Simulation summary

## Mg<sub>3</sub>TeO<sub>6</sub> (R-3, rhombohedral)
DD-r2SCANH with spin-orbit coupling results
E<sub>g</sub>^dir − E<sub>g</sub> (DD-r2SCANH): 0.22 eV

## NiAs2O4 (P42/mbc)
r²SCAN results
bulk modulus B<sub>0</sub>: 74 GPa